Q: What does the study of adsorption in HSE06+D4 (starting from r2SCAN's structures) give for the (0 1 0) In₅As₃S₃ surface (Cm, monoclinic) (slab: large)?
A: The adsorption energy of hydrogen from HSE06 with the D4 dispersion correction is 0.63 eV.

Task: estimate the the study of adsorption in HSE06+D4 (starting from r2SCAN's structures) result for the (001) surface of SrLaPtAs2 (C2/m).
Answer: adsorption energy of hydrogen from HSE06 with the D4 dispersion correction 0.24 eV, adsorption energy of sulfur from HSE06 with the D4 dispersion correction -1.561 eV and hydrogen adsorption energy minus sulfur adsorption energy using HSE06 with the D4 dispersion correction 1.80 eV

Q: What does the study of adsorption in HSE06+D4 (starting from r2SCAN's structures) give for the (1 1 1) Cu₃AsTe₄ surface (P4̄3m, cubic) (slab: large)?
A: The adsorption energy of hydrogen from HSE06 with the D4 dispersion correction is -0.21 eV, the E_ads of CO (HSE06+D4) is -0.75 eV and the E_ads(H) − E_ads(CO) (HSE06+D4) is 0.53 eV.

Q: What does the study of adsorption in HSE06+D4 (starting from r2SCAN's structures) give for the (1 0 0) Li₅GeAs₃ surface (C2/c, monoclinic) (remark: at this coverage)?
A: The adsorption energy of hydrogen from HSE06 with the D4 dispersion correction is -0.01 eV and the hydrogen adsorption energy minus sulfur adsorption energy using HSE06 with the D4 dispersion correction is 0.58 eV.

Task: estimate the the study of adsorption in HSE06+D4 (starting from r2SCAN's structures) result for the (0 1 0) SrP₂ surface (P2₁/c, monoclinic) (remark: at this coverage).
Answer: adsorption energy of hydrogen from HSE06 with the D4 dispersion correction 0.48 eV

Q: What does the study of adsorption in HSE06+D4 (starting from r2SCAN's structures) give for the (1 1 1) cubic distrontium silicide surface (slab: large) (remark: at this coverage)?
A: The adsorption energy of hydrogen from HSE06 with the D4 dispersion correction is 0.03 eV.

Q: What does the study of adsorption in HSE06+D4 (starting from r2SCAN's structures) give for the (11-20) surface of HgZnSeS (R3m)?
A: The adsorption energy of hydrogen from HSE06 with the D4 dispersion correction is 0.86 eV.

Task: estimate the the study of adsorption in HSE06+D4 (starting from r2SCAN's structures) result for the (101̄4) La₂CSe surface (R3̄m, rhombohedral) (slab: large) (remark: at this coverage).
Answer: adsorption energy of hydrogen from HSE06 with the D4 dispersion correction -1.18 eV

Task: estimate the the study of adsorption in HSE06+D4 (starting from r2SCAN+rVV10's structures) result for the (0001) Ti₂V₄O₉ surface (P3̄c1, trigonal).
Answer: adsorption energy of hydrogen from HSE06 with the D4 dispersion correction -0.29 eV

Q: What does the study of adsorption in HSE06+D4 (starting from r2SCAN's structures) give for the (1 0 0) PrLuO₃ perovskite surface (remark: at this coverage)?
A: The adsorption energy of hydrogen from HSE06 with the D4 dispersion correction is 0.395 eV.

Task: estimate the the study of adsorption in HSE06+D4 (starting from r2SCAN's structures) result for the (111) surface of Pd6Ag2S (Fm-3m).
Answer: adsorption energy of hydrogen from HSE06 with the D4 dispersion correction -0.98 eV

Task: estimate the the study of adsorption in HSE06+D4 (starting from r2SCAN's structures) result for the (112̄0) ScInTe₃ surface (R3m, rhombohedral) (slab: large) (remark: at this coverage).
Answer: adsorption energy of hydrogen from HSE06 with the D4 dispersion correction 0.56 eV

Q: What does the study of adsorption in HSE06+D4 (starting from r2SCAN's structures) give for the (110) surface of La2Rh4Bi3 (Cmce)?
A: The adsorption energy of hydrogen from HSE06 with the D4 dispersion correction is -0.82 eV, the E_ads of CO (HSE06+D4) is -2.40 eV and the E_ads(H) − E_ads(CO) (HSE06+D4) is 1.58 eV.

Task: estimate the the study of adsorption in HSE06+D4 (starting from r2SCAN's structures) result for the (101̄0) K₂PdC₂ surface (P3̄m1, trigonal).
Answer: adsorption energy of hydrogen from HSE06 with the D4 dispersion correction 0.61 eV

Task: estimate the the study of adsorption in HSE06+D4 (starting from r2SCAN's structures) result for the (0 0 1) Zr₃Te surface (I4̄, tetragonal).
Answer: adsorption energy of hydrogen from HSE06 with the D4 dispersion correction -1.12 eV

Q: What does the study of adsorption in HSE06+D4 (starting from r2SCAN's structures) give for the (131) surface of HfCrB4 (Cmmm)?
A: The adsorption energy of hydrogen from HSE06 with the D4 dispersion correction is -1.19 eV.